Calculated properties

## Ca7Tl2PbN2 (space group Cmmm)
DFT (r2SCAN) results
average Bader volume of Ca: 15.1 Å^3
average Bader volume of Tl: 46.5 Å^3
average Bader volume of Pb: 53.8 Å^3
average Bader volume of N: 20.6 Å^3

## Sc2FeRu5Si2 (space group P4/mbm)
DFT (r2SCAN) results
average Bader volume of Sc: 10.3 Å^3
average Bader volume of Fe: 11.5 Å^3
average Bader volume of Ru: 19.0 Å^3
average Bader volume of Si: 9.9 Å^3